r²SCAN+rVV10 run on α-cristobalite SiO2(101) with 4.9 single silanols per nm², etch step (*O)SiF3 + MeOH(g) → *OH + SiF3(OCH3)(g) (MeOH breaking the last Si-O back bond; once the site has reacted with 2 HF), 1.63 nm² cell finished: newly formed O–H bond distance in the product state = 0.96 Å